We ran TASK on r2SCAN+rVV10 geometries on As-substituted γ-InSe (R3m, 3.12% As on the Se site, 5.3×10²⁰ cm⁻³) (bulk layered crystal, periodic neutral dopants, site beside 3 In (lower half of its layer, along z), undoped r2SCAN+rVV10 lattice, site symmetry 3m, no SOC) (remark: not checked against measurements; another form is close in energy, and other methods may prefer it) and found that its energy shift upon doping of the lowest component of the split valence band maximum is -0.549 eV, its Bloch spectral weight of the lowest level of the split VBM is 10 %, its dopant-induced energy shift of the second-lowest-lying state split from the valence-band edge is 0.149 eV and its spectral weight w of the second-lowest-lying state split from the VB edge is 89 %.